Simulation summary

Task: estimate the SCAN+rVV10 result for Fe2B3 (Cmcm, orthorhombic).
Answer: average DOS within approximately ±0.2 eV of the Fermi level 0.417 states/eV per atom, spin polarisation in the vicinity of the Fermi level -8.78 % and largest on-site spin moment 2.237 Bohr magnetons

Task: estimate the DFT (PBEsol) result for AlIn3Ga4N6Sb2 (Pm).
Answer: calculated band gap Eg 0.0 eV

Q: What does DFT (r2SCAN) give for SnHgAgLiS3Te (Cm, monoclinic)?
A: The D_calc is 5.220 g/cc, the average nearest-neighbor distance ⟨dNN⟩ is 2.468 angstrom, the unit cell dimension a is 11.90 angstrom, the unit-cell edge length b is 8.487 angstrom, the lattice parameter c is 8.286 angstrom and the ∠(a, c) of the conventional cell is 90.33 °.

Q: What does DFT (PBEsol) give for ZnPbHg6Se8 (Pm)?
A: The calculated band gap Eg is 0.0 eV.

Q: What does DFT-LDA give for MnMg2Se3 (Imm2, orthorhombic)?
A: The electron effective mass is 1.81 m0.

Q: What does GAM give for Co5Pd2 (Immm) (spins alternating (110) planes) (remark: doubtful: it includes the strain energy of another functional's geometry)?
A: The energy difference ΔE relative to the calculation started from ferromagnetic (FM) order is 336.2 meV per Co atom.

Task: estimate the SevenNet-0 (machine-learned potential) result for Pt10SeS7 (P1).
Answer: formation energy -0.3 eV per atom

Task: estimate the rVV10 result for Ga2AuAgLa (P4/nmm, tetragonal).
Answer: lowest optical-branch frequency at the BZ center (negative for an imaginary mode) 26.94 1/cm

Q: What does DFT (PBEsol) give for ZrMn6GaSn5 (P-6m2)?
A: The average DOS within approximately ±0.4 eV of the Fermi level is 0.626 states/eV per atom, the spin polarisation in the vicinity of the Fermi level is 2.02 %, the Voigt–Reuss–Hill shear modulus is 85.93 GPa, the aggregate Young's modulus Y (VRH) is 212.2 GPa, the elastic constant C11 is 268.9 GPa and the elastic constant C12 is 80.41 GPa.

Q: What does HISS give for Cu3CS4 (I-42m, tetragonal) (-0.5% uniaxial strain along [001])?
A: The average volume per atom is 15 Å^3/atom.

Q: What does PBE0 give for InGaAl2P2SbAs (Cm) (-3% biaxial strain in the (010) plane, other dimensions held)?
A: The calculated smallest direct gap is 1.476 eV.

Q: What does rSCAN give for a 2D sheet of NbSeTe?
A: The average DOS within approximately ±0.2 eV of the Fermi level is 1.012 states/eV per atom.

Q: What does DFT (PBEsol) give for CuFe2Zr3 (Cmmm, orthorhombic)?
A: The average DOS within approximately ±0.2 eV of the Fermi level is 0.706 states/eV per atom.

Task: estimate the hybrid DFT (HSE06) result for TiHf2O (Cc, monoclinic).
Answer: calculated band gap Eg 0.0 eV

Q: What does DFT (r2SCAN) give for NiAlMo8Ti2 (P-1, triclinic) (at 6 GPa)?
A: The average DOS within approximately ±0.4 eV of the Fermi level is 0.899 states/eV per atom.

Task: estimate the DFT (PBEsol) result for VTaNb3N5 (Cm, monoclinic) (-1% biaxial strain in the (001) plane).
Answer: average volume per atom 10 Å^3/atom